{"compound": "Mg2FeCu7In2", "space_group": "P21", "system": "middle pair", "method": "r²SCAN", "shortest distance between the two Fe atoms [Å]": 4.288}